Calculated properties

compound	symmetry	case	theory	remark	result
monoclinic HfO₂	P2₁/c	Tc-on-Hf substitution, net spin 0 μB at charge -3 and 1 μB at charge -4, in a metastable form at charge -3	HISS	one charge is never the lowest (negative U); a lower electronic state was found	generalized coordinate change ΔQ, charge states -3/-4 2.95 amu^½ Å; ΔR_max between charge states -3 and -4 0.17 Å
4H-SiC	P63mc	Os on Si's site, on the quasi-cubic site of Si, net spin 1 μB at charge +1 and 0 μB at charge 0, in a metastable form at charge 0	DD-r²SCAN	-	generalized coordinate change ΔQ, charge states +1/0 0.53 amu^½ Å; ΔR_max between charge states +1 and 0 0.04 Å
IGZO (InGaZnO4)	P2/m	P_O defect, ordered cations, at the O site with nearest neighbours 2 Ga + 2 Zn (d_avg = 2.03 Å), spin moment 1 μB in the +2 charge state and 0 μB in the +1 charge state	DD-r²SCAN	one charge is never the lowest (negative U)	generalized coordinate change ΔQ, charge states +2/+1 3.33 amu^½ Å; ΔR_max between charge states +2 and +1 0.15 Å
alpha-quartz silica	P3_221	Mg_Si defect, spin state with total moment 0 μB for defect charge 0 and 1 μB for defect charge -1	r2SCAN	it has rearranged away from the named sites; the spin is unsure	generalized coordinate change ΔQ, charge states 0/-1 13.54 amu^½ Å; ΔR_max between charge states 0 and -1 1.49 Å
wurtzite GaN	P63mc	Sb on Ga's site, net spin 1 μB at charge +1 and 0 μB at charge 0	HSE06	-	generalized coordinate change ΔQ, charge states +1/0 3.81 amu^½ Å; ΔR_max between charge states +1 and 0 0.66 Å
monoclinic zirconia	P2_1/c	Al_Zr defect, spin state with total moment 2 μB for defect charge +1 and 1 μB for defect charge 0	HISS	the same atoms are lower as another defect	generalized coordinate change ΔQ, charge states +1/0 2.52 amu^½ Å; ΔR_max between charge states +1 and 0 0.14 Å
diamond cubic silicon	Fd-3m	C_i–H_i pair, spin state with total moment 1 μB for defect charge 0 and 0 μB for defect charge -1	r2SCAN	one charge would lose its carrier to a band	generalized coordinate change ΔQ, charge states 0/-1 2.18 amu^½ Å; ΔR_max between charge states 0 and -1 0.30 Å
beta-silicon nitride	-	Re_Si defect, M_tot = 1 μ_B at q = -4, M_tot = 2 μ_B at q = -5, metastable state at q = -4	r2SCAN	one charge is never the lowest (negative U); a lower electronic state was found; an unsure charge correction	generalized coordinate change ΔQ, charge states -4/-5 1.63 amu^½ Å; ΔR_max between charge states -4 and -5 0.15 Å
wurtzite aluminum nitride	-	Ge_Al defect, spin state with total moment 1 μB for defect charge 0 and 0 μB for defect charge -1	DD-r²SCAN	one charge is never the lowest (negative U)	generalized coordinate change ΔQ, charge states 0/-1 4.22 amu^½ Å; ΔR_max between charge states 0 and -1 0.78 Å
β-Ga2O3	C2/m	vacancy of Ga, on the Ga site with 4 O neighbours at a mean 1.84 Å, net spin 3 μB at charge +2 and 2 μB at charge +1	DD-r²SCAN	the same atoms are lower as another defect; the spin is unsure	generalized coordinate change ΔQ, charge states +2/+1 2.91 amu^½ Å; ΔR_max between charge states +2 and +1 0.20 Å
disilicon dinitride oxide (Si2N2O)	Cmc2_1	V_N defect, spin state with total moment 0 μB for defect charge +1 and 1 μB for defect charge 0	HISS	the same atoms are lower as another defect	generalized coordinate change ΔQ, charge states +1/0 3.14 amu^½ Å; ΔR_max between charge states +1 and 0 0.38 Å